First-principles data

| Crystal | Symmetry | System | Functional | Remark | Result | lab value |
|---|---|---|---|---|---|---|
| MgCu₂SnSe₄ | P-42m, No. 111 | - | PET-OMat-S (machine-learned potential) | without LO-TO splitting | maximum zone-center phonon frequency (no LO-TO splitting) 295 cm⁻¹ | - |
| PtAu₂Cu | Cmmm, No. 65 | - | HISS | - | frequency of the lowest Γ-point optical mode (negative values denote imaginary frequencies) 48.05 cm⁻¹ | - |
| ordered Mg₀.₅Hg₀.₂₅Zn₀.₂₅Te | Pmm2, No. 25 | (100) plane strained biaxially by +0.8% | PBEsol | doubtful | static relative permittivity 11.8 | - |
| LaZnAs | P3m1, No. 156 | in the unit cell of LaAuAs | HSE06 | - | theoretical energy band gap 0.00 eV | - |
| Sc₂AlN₃ | I4/mmm, No. 139 | +2.25% strain along [001], no Poisson relaxation | HSE06 | without LO-TO splitting | maximum zone-center phonon frequency (no LO-TO splitting) 713 cm⁻¹ | - |
| Li₂TiCl₆ | R-3, No. 148 | - | rev-vdW-DF2 | - | bulk modulus B 20 GPa | - |
| CsZnP | P6₃/mmc, No. 194 | - | PBEsol | - | direction-averaged hole mass m_h (harmonic mean) 0.190 m_0; modulus of rigidity (Hill average) 26.16 GPa; Hill-averaged Young's modulus 63.99 GPa; elastic stiffness c11 99.62 GPa; elastic stiffness c12 28.91 GPa | - |
| Cu₂SiTe₃ | Imm2, No. 44 | - | MS1 | - | theoretical energy band gap 0.00 eV | - |
| ZnSnSb2 | I-42d | +2.4% biaxial strain in the (001) plane | r2SCAN | - | theoretical energy band gap 0.00 eV | unstrained ZnSnSb2 (chalcopyrite, I-42d): band gap 0.4 eV (298 K) |
| KNa₂VSe₄ | I-42m, No. 121 | - | WC | - | V/N 28.7 Å3/atom | - |
| ordered Zr₀.₅Ti₀.₅S₃ | Pm, No. 6 | - | GFN1-xTB (tight binding) | doubtful: it relaxed to a cell whose proportions differ from the given one's by over 8% | highest Gamma-point phonon wavenumber of the calculated cell 497.2 cm⁻¹ | - |
| hafnon (hafnium(IV) silicate) | - | (001) plane strained biaxially by +3% | PBEsol | - | theoretical energy band gap 5.11 eV | unstrained HfSiO4 (amorphous): band gap 6.0 eV |
| NaSr2InI5Br | P1 | - | HSE06 | doubtful: it includes the strain energy of another functional's geometry | alloy formation enthalpy from the R3 parent compounds NaSr₂InBr₆ and NaSr₂InI₆ 0.657 meV per atom | - |
| PCl₃ (phosphorus(III) chloride) | P6₃, No. 173 | - | rVV10 | - | theoretical energy band gap 3.66 eV | - |
| ordered NiSn₁.₂₅Ge₀.₇₅ | P-43m, No. 215 | - | MACE-MPA-0 (machine-learned potential) | - | V/N 19.0 Å3/atom | - |
| NaZnAsO₄ (sodium zinc arsenate) | I-4, No. 82 | -1% [100] uniaxial strain | PBEsol | - | strain energy E_s 0.161 meV per atom; stress along the uniaxial loading direction (positive for tension) -0.357 GPa | - |